Computed values

At the PBEsol level, Si: the Si(001) surface with 3 O and 3 H added, structure c5b057 shows an energy change from the start of -2.70 eV.